r²SCAN predicts that the Nb_Zn defect in zinc blende ZnSe (F4̄3m, cubic) has a Bader charge of the Nb atom in charge state +3 of 1.78 e, a Bader charge of the Nb atom in charge state +2 of 1.65 e, a Bader charge of the Nb atom in charge state +1 of 1.46 e and a Bader charge of the Nb atom in charge state 0 of 1.22 e.
r²SCAN gives the Nb_Si defect in beta-Si₃N₄ a Bader charge of the Nb atom in charge state -3 of 1.94 e.
r²SCAN+rVV10 gives Nb on Al's site in Al2SbAs (P-4m2) (an ordered alloy) a Bader charge of the Nb atom in charge state +1 of 1.22 e and a Bader charge of the Nb atom in charge state 0 of 1.10 e.